First-principles data

- orthorhombic ordered Ga0.5In0.5As0.75Sb0.25 [Cmm2]: DFT-r2SCAN volume 27.1 Å^3/atom
- monoclinic CaLaGeSn [C2]: SevenNet-0 (machine-learned potential) volume 29.1 Å^3/atom
- monoclinic ordered Mg0.5Hg0.5S0.25Te0.75 [Pm]: DFT-PBEsol volume 31.2 Å^3/atom
- tetragonal Tl2PtCl5Br [I4mm]: DFT-HSE06 volume 28.6 Å^3/atom